First-principles data

We ran r2SCAN meta-GGA on CsCuS2 (space group Cmcm) and found that its ΔHf is -0.71 eV atom⁻¹. We ran r2SCAN+rVV10 on As1 Ba1 Rb1 (space group F-43m) and found that its ΔHf is -0.90 eV atom⁻¹. When Br3 Ca2 Cl3 Na2 (space group R3) is calculated with r2SCAN meta-GGA, the ΔHf is -2.29 eV atom⁻¹. When B5 K3 O10 Sr1 (space group P-1) is calculated with r2SCAN+rVV10, the ΔHf is -2.66 eV atom⁻¹. When Au1 Cl1 Se1 (space group P2_1/c) is calculated with r2SCAN+D4, the ΔHf is -0.30 eV atom⁻¹. When As1 Na1 Zn1 (space group P4/nmm) is calculated with r2SCAN meta-GGA, the ΔHf is -0.54 eV atom⁻¹. As measured, SnS (Pnma) has a formation enthalpy of -100 kJ/mol, or -0.5182 eV/atom (298 K). We ran r2SCAN+rVV10 on SnS (space group P21/m) and found that its ΔHf is -0.50 eV atom⁻¹. When As4 Ge2 Mg1 Zn1 (space group I-4) is calculated with r2SCAN+rVV10, the ΔHf is -0.27 eV atom⁻¹. We ran r2SCAN+rVV10 on Bi1 S2 Sb1 Te1 (space group R-3m) and found that its ΔHf is -0.30 eV atom⁻¹. When Pb2TeI2 (space group R-3m) is calculated with vdW-DF3-opt2, the ΔHf is -0.52 eV atom⁻¹. When Br1 F1 Nb1 O1 (space group C2) is calculated with r2SCAN+rVV10, the ΔHf is -2.34 eV atom⁻¹. When Nd2 O6 U1 (space group P-3m1) is calculated with r2SCAN meta-GGA, the ΔHf is -3.64 eV atom⁻¹.